At the PET-MAD-S 1.6 (machine-learned potential) level, BaS3Zr (P6_3/mmc) shows an atomic volume of 25.8 Å^3/atom.
According to DFT-LDA, ReTe4W (P-6m2) has an average DOS within approximately ±0.2 eV of the Fermi level of 0.632 states/eV per atom and a largest local spin magnetic moment μ_spin of 0.000 μ_B.